With PET-MAD-S 1.6 (machine-learned potential), we obtain for TiPd austenite a heat of formation of -0.5 eV/atom.

With PBE+U, we obtain for YCo2NiO6 [Cmcm] a heat of formation of -1.7 eV/atom.

With GGA-PBE, we obtain for Pr₇Fe₄InGe₁₂ [P4/m] a heat of formation of -0.6 eV/atom.

Calculations on Y₂TiO₅ [Cmcm] with GGA-PBE yield a heat of formation of -3.4 eV/atom.

With GGA-PBEsol, we obtain for delafossite LaCuO₂ a heat of formation of -2.4 eV/atom.

With GGA-PBEsol, we obtain for CoRuCuAl [I4̄m2] a heat of formation of -0.1 eV/atom.

Calculations on Sn2C5Si [P3m1] with r²SCAN yield a heat of formation of 1.1 eV/atom.

With GGA-PBE, we obtain for Pb2SnHfO6 [P4/mmm] a heat of formation of -1.9 eV/atom.

With LDA, we obtain for Nb5Se4 [I4/m] (remark: doubtful: it includes the strain energy of another functional's geometry) a heat of formation of -0.8 eV/atom.

Calculations on CdZnAl₄O₈ [F4̄3m] with LDA (remark: doubtful: it includes the strain energy of another functional's geometry) yield a heat of formation of -2.9 eV/atom.

In experiments on VO2 (P42/mnm), the formation enthalpy is -713 kJ/mol (tetragonal). With AM05, we obtain for vanadium(IV) oxide(R) (remark: doubtful: it includes the strain energy of another functional's geometry) a heat of formation of -2.3 eV/atom.

In the lab, SiO2 (α-tridymite) shows a formation enthalpy of -909.06 kJ/mol (298 K). Calculations on silicon(IV) oxide [P1] with GGA-PBE yield a heat of formation of -2.8 eV/atom.